Simulation summary

tungsten in Im-3m, no. 229, ordered alloy with Rh substituting for 1 of 16 W atoms, W15Rh (Pm-3m), neutral cell, [100] uniaxial tension with lateral and shear stresses relaxed
functional: r2SCAN
lateral strain ε_lat normal to the plane containing the load axis and [010] at 13.9% longitudinal tensile strain: -4.4 %
lateral strain ε_lat normal to the plane containing the load axis and [010] at 15% longitudinal tensile strain: -4.8 %
lateral strain ε_lat normal to the plane containing the load axis and [010] at 16.2% longitudinal tensile strain: -5.4 %
lateral strain ε_lat normal to the plane containing the load axis and [010] at 17.5% longitudinal tensile strain: -6.0 %

indium phosphide in F-43m, no. 216, ordered alloy with C substituting for 1 of 8 In atoms, cell formula In7CP8, SG R3m, charge 0, tensile axis [111], other σ_ij = 0
functional: r2SCAN
remark: the cell distorts with no load, and only one orientation of that was followed
lateral strain in the [1-10] direction at 1% elongation: -0.2 %
lateral strain in the [1-10] direction at 2.5% elongation: -0.6 %
lateral strain in the [1-10] direction at 5% elongation: -1.0 %
lateral strain in the [1-10] direction at 7.5% elongation: -1.4 %
lateral strain in the [1-10] direction at 10% elongation: -1.6 %
lateral strain in the [1-10] direction at 12.5% elongation: -1.9 %